Calculated properties

VRu, (110) film, about 8 Å thick, with Cu for the outermost Ru
functional: r2SCAN
near-Fermi-level density of states (DOS, window half-width ≈ 0.2 eV): 0.891 states/eV per atom
degree of spin polarisation around EF: 53.04 %
maximum spin magnetic moment on a single atom: 2.107 μ_B

Ta4Nb3 (space group R-3m), (0001) surface, 13.2 Å film
functional: HSE06
near-Fermi-level density of states (DOS, window half-width ≈ 0.2 eV): 0.945 states/eV per atom

Ga2Sr5(001) (space group C2/c), 12.1 Å slab
functional: r²SCAN+SOC
near-Fermi-level density of states (DOS, window half-width ≈ 0.2 eV): 1.089 states/eV per atom

La2SrP(11-20) (space group R3m), 8.1 Å slab
functional: r²SCAN+rVV10+SOC
near-Fermi-level density of states (DOS, window half-width ≈ 0.2 eV): 1.274 states/eV per atom